First-principles data

With HSE06 ΔSCF on r²SCAN geometries, we obtain for an In atom (with a share of the trapped electrons; neighbours O at 2.16, 2.22, 2.24, 2.27 and 2.36 Å; nearest metal Ga at 2.76 Å; 4.39 Å from the defect) at interstitial H (charge -1; as a hydroxyl; nearest metals Zn at 2.3 Å, Zn at 2.5 Å, In at 2.6 Å, In at 2.6 Å and Ga at 3.0 Å) in amorphous phase of InGaZnO₄ (3 K/ps quench) (remark: not checked against measurements; a learned potential made the glass; it may ionize in a larger cell; metals trap two of the electrons, and in HSE06 such forms are almost never as stable as charge +1; without the cell's charged background, about 0.2 eV higher per unit of positive charge) an In 3d core-level binding energy shift relative to the In average in the defect-free film of -1.16 eV.
Calculations on an O atom (bonded to 1 Ti at 1.92 Å and 3 Hf at 2.19 to 2.43 Å; bonded to the added Ti; 4.2 Å into the monoclinic HfO2(010) from the electrode's outer plane) at Ti on Hf's site (3.2 Å into the monoclinic HfO2(010) from the electrode's outer plane) in a stack of stack of HfO₂ (monoclinic, (010) orientation) between TiN(001) electrodes with its oxygen content raised by 3.7 atoms/nm² with r²SCAN ΔSCF (remark: atoms' shifts narrowly missed their lab check; one small model of the interface; the oxide's binding energies are probably too high) yield a Fermi-level-referenced O 1s binding energy (calibrated with one measured line) of 531.19 eV.